DFT results

clean Cu2O(111) surface, surface O atom (bonded to 2 Cu, and to C of the adsorbate; 0.1 Å above the adsorbate-free surface's top heavy atom) beside intact adsorbed Mo(CO)6, 0.81 nm⁻² coverage by r2SCAN+rVV10 (remark: another termination may be more stable; the surface is metastable, as it has a lower form; partly dissociated, with a bond stretched by over 18%; includes a rearrangement of the slab; a bond of the surface opens) -> shortest bond length O-Cu 1.83 Å, longest bond length O-Cu 2.11 Å, bond length O-C (to the adsorbate) 1.32 Å